DFT results

At the r²SCAN+rVV10 level, a C atom (bonded to 3 H and C) of gaseous acetic acid (AcOH) (one molecule in free space) shows a minimum C–H bond length of 1.08 Å, a longest C–H bond of 1.09 Å and a r(C-C) of 1.50 Å.